Simulation summary

compound	space group	functional	long-wavelength limit of the optical refractive index n∞	optical permittivity ε_opt	589 nm refractive index	birefringence in the long-wavelength limit	Δn(589 nm)	Vd
trigonal Ag1 Ba1 F6 Ir1	P312, #149	r2SCAN shifted to the HSE06 gap with spin–orbit coupling	1.58	2.49	1.60	0.021	0.024	52